PBEsol predicts that Rh in Fm$\bar{3}$m has a D(E) averaged from about 0.4 eV below to about 0.4 eV above E$_F$ of 1.333 states/eV per atom.